Computed values

PBEsol on r2SCAN geometries gives Be_i in nickel monosilicide (space group No. 62) (remark: not checked against measurements) a solution energy of Be relative to bulk Be of 1.00 eV.
r2SCAN molecular dynamics predicts that one impact of a neutral 50 eV Ar atom on Mo(110) with 0.5 ML O in threefold hollows, (2×1) (0° off-normal, 0 K slab, initial line of flight 0.72 Å from O (1.1 Å above z = 0) and 0.97 Å from Mo (0.1 Å below), depth z positive into the slab from the outermost host atom) (remark: one trajectory, not a mean) has an E_kin of the projectile at 0.8 fs of 50.01 eV, an E_kin of the projectile at 5 fs of 49.84 eV, an E_kin of the projectile at 9.2 fs of 48.28 eV, an E_kin of the projectile at 13.6 fs of 40.77 eV, an E_kin of the projectile at 18.5 fs of 28.04 eV and an E_kin of the projectile at 26 fs of 4.97 eV.
HSE06 on r2SCAN geometries gives a Ga atom (bonded to 4 O at 1.86 to 1.91 Å) in amorphous In-Ga-Zn oxide (In:Ga:Zn = 2:3:1) (defect-free, quenched sample 8) (remark: such values missed their lab check; a learned potential made the glass) a ⁷¹Ga C_Q of -11.6 MHz.
harmonic transition-state theory on rev-vdW-DF2 predicts that bond cleavage in H2O* to yield OH* and H* on Rh(111) with an acetylacetonate adlayer of 1.9 ligands nm⁻² (1.57 nm² cell, acac: acetylacetonate) (remark: this method missed its lab check on clean surfaces' barriers; any barrier to entering the layer is left out) has a log10 of the reactive sticking probability at 300 °C, assuming no blocking by the layer of -4.0.